Calculated properties

According to DFT-r2SCAN, the (10-17) surface plane of Sc<sub>7</sub>Ta<sub>8</sub>N<sub>16</sub> (space group R-3m, #166) has a surface formation energy of 1.81 J/m^2. At the DFT-r2SCAN level, the (001) surface plane of tetragonal PbVO<sub>3</sub> (remark: may be polar) shows a surface formation energy of 0.66 J/m^2. According to r2SCAN+rVV10, the (100) surface plane of ScTe (space group Fm-3m, #225) has a surface formation energy of 0.43 J/m^2. At the DFT-r2SCAN level, the (133) surface of MgZnAs4 (space group F222) (remark: may be polar) shows a surface formation energy of 0.64 J/m^2.